Computed values

crystal, symmetry, system, theory, remark, result
TaC, "Fm-3m, #225", "one Cl atom captured by the C monovacancy, Cl adjacent to 6 Ta and 12 C, including the cost of creating the vacancy, HCl as Cl source with H2 as by-product, elemental reservoir for the removed C", r2SCAN+rVV10 on rescaled r2SCAN geometries, not checked against measurements, energy of solution ΔE_sol (ZPE not included) 3.97 eV; ΔE_sol (with r2SCAN ZPE correction) 3.98 eV
NiSi, "Pnma, #62", "one Cl atom captured by the Si monovacancy, Cl coordinated by 6 Ni, vacancy formation energy included, Cl referenced to Cl2 gas and removed Si to elemental Si", r2SCAN+rVV10 on rescaled r2SCAN geometries, not checked against measurements, energy of solution ΔE_sol (ZPE not included) 2.32 eV; ΔE_sol (with r2SCAN ZPE correction) 2.34 eV
TiSi2, "Fddd, #70", "P_i, energetically most favorable site, P supplied by PH3 precursor, H2 given off", RPBE on rescaled r2SCAN geometries, "not checked against measurements; a lower, broken-up form of the interstitial isn't counted", energy of solution ΔE_sol (ZPE not included) 2.43 eV; ΔE_sol (with r2SCAN ZPE correction) 2.25 eV
ZrN, "Fm-3m, #225", Ru_Zr, RPBE on r2SCAN geometries, not checked against measurements, "Ru impurity formation energy, referenced to bulk Ru and bulk Zr 4.60 eV"
interstitially incorporated La in H-containing amorphous SiOCN (11% H), -, "net charge 0, mean of per-cell minimum-energy sites", DFT (r2SCAN), not checked against measurements; the glass is a bond-switching model; charge or spin leaves the guest in some cells, incorporation energy with respect to bulk La -1.56 eV; incorporation energy relative to an isolated La atom -5.49 eV
TiTaN2, "I41/amd, #141", "Co_i, alloy with ordered site occupancies", optB86b-vdW on r2SCAN geometries, not checked against measurements, E_sol(Co) vs. bulk Co 5.46 eV
RhAl, "Pm-3m, #221", "one F atom captured by the Rh monovacancy, F coordinated by 2 Al, vacancy formation energy included, F from HF releasing H2, removed Rh referenced to elemental Rh", RPBE on rescaled r2SCAN geometries, not checked against measurements, energy of solution ΔE_sol (ZPE not included) 2.93 eV; ΔE_sol (with r2SCAN ZPE correction) 2.86 eV
amorphous SiO2 with one OH group per six Si atoms (Si36O75H6 model), -, "one NH3 molecule, lowest-energy interstitial site of one cell, centre 2.4 Å from the nearest pristine host atom, shortest contact with the host N···H 1.62 Å", r2SCAN+rVV10, not checked against measurements; the glass is a bond-switching model, "gas insertion energy E_ins (w.r.t. the free gas, negative for binding) -0.87 eV; ZPE term in the dissolution energy 0.11 eV"
Ta2AlC, "P63/mmc, #194", Cu_Al, DFT (r2SCAN), not checked against measurements, "Cu impurity formation energy, referenced to bulk Cu and bulk Al 0.98 eV"
Rh, "Fm-3m, #225", "bound vacancy–bromine pair, Br neighboring 12 Rh, incl. vacancy formation, μ_Br from Br2(g)", DFT (r2SCAN), not checked against measurements, energy of solution ΔE_sol (ZPE not included) 2.89 eV; solution energy E_sol including zero-point energy 2.89 eV
an extra Li atom in amorphous Ta3N5, -, "charge +1, Fermi level at mid-gap, mean over cells' lowest sites", DD-PBE0 on r2SCAN geometries, not checked against measurements; a learned potential made the glass, incorporation energy relative to an isolated Li atom -4.33 eV
WSi2, "I4/mmm, #139", Ru_W, optB86b-vdW on r2SCAN geometries, not checked against measurements; may not be converged with the cell's size, "Ru impurity formation energy, referenced to bulk Ru and bulk W 0.42 eV"
Ca_i in amorphous Al2O3, -, "charge q = +2, EF − E_VBM = Eg/2, mean of the per-cell minimum-energy sites", PBEsol on r2SCAN geometries, not checked against measurements; a learned potential made the glass; the glass settled further in some cells, incorporation energy with respect to bulk Ca -3.26 eV; incorporation energy relative to an isolated Ca atom -5.37 eV
hydrogenated amorphous carbon (a-C:H) with 36% H (modelled as C96H54), -, "one triplet O2 molecule, at one cell's lowest site, centred 2.17 Å from the nearest atom of the undisturbed glass, closest contact O to H 2.18 Å", rev-vdW-DF2 on r2SCAN+rVV10 geometries, not checked against measurements; the glass is a bond-switching model; the search can miss sites where the gas takes an electron or reacts, "gas insertion energy E_ins (w.r.t. the free gas, negative for binding) -0.07 eV"
Na_i in amorphous W4N, -, "relaxed from the largest voids, site-averaged", PBEsol on r2SCAN geometries, not checked against measurements; a learned potential made the glass; the glass settled further at some sites, incorporation energy with respect to bulk Na 2.69 eV
Ti2N, "P42/mnm, #136", Cu_Ti, RPBE on r2SCAN geometries, not checked against measurements, "Cu impurity formation energy, referenced to bulk Cu and bulk Ti 3.06 eV"
Nb, Im-3m, "interstitial O, most stable site, O next to 6 Nb, O taken from O2 gas", PBEsol on rescaled r2SCAN geometries, the same calculation in r2SCAN missed its lab check on heats of solution, energy of solution ΔE_sol (ZPE not included) -4.01 eV; ΔE_sol (with r2SCAN ZPE correction) -3.98 eV
NiAl, "Pm-3m, #221", Li_Al, RPBE on r2SCAN geometries, not checked against measurements, "Li impurity formation energy, referenced to bulk Li and bulk Al 0.92 eV"
RuAl, Pm-3m, "B trapped at a vacancy of Ru, B next to 7 Ru and 1 Al, one Al atom moved from its own site to a site of Ru, including the vacancy's formation, B taken from α-rhombohedral B, removed Ru referred to the pure element", DFT (r2SCAN), not checked against measurements, energy of solution ΔE_sol (ZPE not included) 1.84 eV
Al3Sc, "Pm-3m, #221", Fe_Sc, RPBE on r2SCAN geometries, not checked against measurements, "Fe impurity formation energy, referenced to bulk Fe and bulk Sc 2.16 eV"
"amorphous SiOC (9 at.% C, no H, modeled as Si42C10O64)", -, "one Ar atom, lowest-energy interstitial site of one cell, centre 3.33 Å from the nearest pristine host atom, shortest contact with the host Ar···O 3.33 Å", r2SCAN+rVV10, not checked against measurements; the glass is a bond-switching model, "gas insertion energy E_ins (w.r.t. the free gas, negative for binding) -0.27 eV; ZPE term in the dissolution energy 0.01 eV"
Y_i in amorphous Si4O5N2, -, "charge q = +3, EF − E_VBM = Eg/2, mean of the per-cell minimum-energy sites", HSE06 on r2SCAN geometries, not checked against measurements; a learned potential made the glass, incorporation energy relative to an isolated Y atom -3.45 eV
Pt, "Fm-3m, #225", "bound vacancy–boron pair, B coordinated by 5 Pt, vacancy formation energy included, B from B2H6 releasing H2", PBEsol on rescaled r2SCAN geometries, "not checked against measurements; run without spin, though r2SCAN would give the crystal moments", energy of solution ΔE_sol (ZPE not included) 0.45 eV; ΔE_sol (with r2SCAN ZPE correction) 0.12 eV
an extra Ru atom in amorphous sp²-bonded BN, -, "charge +2, Fermi level at mid-gap, mean over cells' lowest sites", DD-PBE0 on r2SCAN geometries, not checked against measurements; the glass is a bond-switching model; the glass settled further in some cells, incorporation energy relative to an isolated Ru atom -2.20 eV
Ti, P63/mmc, interstitial Mn, PBEsol on r2SCAN geometries, not checked against measurements, E_sol(Mn) vs. bulk Mn 1.22 eV
extra germanium atom in fluorosilicate glass (SiOF) with F content of 7%, -, "net charge 0, mean of per-cell minimum-energy sites", r2SCAN+rVV10 on r2SCAN geometries, not checked against measurements; the glass is a bond-switching model, incorporation energy with respect to bulk Ge 2.93 eV; incorporation energy relative to an isolated Ge atom -1.13 eV
excess Ru atom dissolved in porous OSG (SiCOH) at two methyl groups per three Si, -, "charge q = +2, EF − E_VBM = Eg/2, mean of the per-cell minimum-energy sites", r2SCAN+rVV10 on r2SCAN geometries, not checked against measurements; the glass is a bond-switching model, incorporation energy with respect to bulk Ru 7.23 eV; incorporation energy relative to an isolated Ru atom 0.56 eV
densified vitreous SiO2, -, "one Kr atom, lowest-energy interstitial site of one cell, centre 2.95 Å from the nearest pristine host atom, shortest contact with the host Kr···O 3.03 Å", r2SCAN on r2SCAN+rVV10 geometries, not checked against measurements; the glass is a bond-switching model, "gas insertion energy E_ins (w.r.t. the free gas, negative for binding) 0.25 eV"
extra Sr atom in organosilicate glass (SiCOH) with one methyl group to each Si, -, "charge q = +1, EF − E_VBM = Eg/2, mean of the per-cell minimum-energy sites", PBEsol on r2SCAN geometries, not checked against measurements; the glass is a bond-switching model, incorporation energy with respect to bulk Sr 0.06 eV; incorporation energy relative to an isolated Sr atom -1.75 eV
Ir, "Fm-3m, #225", "O_i, ground-state site, O–Ir coordination number 4, oxygen uptake from H2O with H2 evolution", r2SCAN+rVV10 on rescaled r2SCAN geometries, the same calculation in r2SCAN missed its lab check on heats of solution, energy of solution ΔE_sol (ZPE not included) 4.68 eV; ΔE_sol (with r2SCAN ZPE correction) 4.51 eV
NbN, "P-6m2, #187", "one H atom captured by the N monovacancy, H neighboring 6 Nb and 2 N, vacancy creation included, reference states: H2(g) for added H, elemental nitrogen for removed N", r2SCAN+rVV10 on rescaled r2SCAN geometries, not checked against measurements, energy of solution ΔE_sol (ZPE not included) 4.95 eV; ΔE_sol (with r2SCAN ZPE correction) 4.95 eV
amorphous Al2O3, -, "one Kr atom, at one cell's lowest site, centred 2.33 Å from the nearest atom of the undisturbed glass, closest contact Kr to Al 2.75 Å", r2SCAN on r2SCAN+rVV10 geometries, not checked against measurements; a learned potential made the glass, "gas insertion energy E_ins (w.r.t. the free gas, negative for binding) 1.63 eV"